Task: estimate the PET-OMAD-S+D3(BJ) (machine-learned potential) result for Ba3CaS4 (P4/mmm).
Answer: c44 16.83 GPa, ν_VRH 0.274, polycrystalline longitudinal sound velocity 4.578 km s⁻¹, transverse elastic wave velocity in the polycrystal 2.555 km s⁻¹ and Debye temperature from elastic constants 276.4 K

Task: estimate the optB88-vdW result for tetragonal La₅Ag (P4/mmm).
Answer: compression modulus 32 GPa

Task: estimate the PET-OMat-S (machine-learned potential) result for rhombohedral KMg₂Cd₂As₃ (R3̄m) (remark: without LO-TO splitting).
Answer: highest-frequency Γ mode without LO–TO splitting 312 cm^-1

Q: What does rVV10 give for trigonal PtTiTe₃S (P3m1) (remark: without LO-TO splitting)?
A: The highest-frequency Γ mode without LO–TO splitting is 244 cm^-1.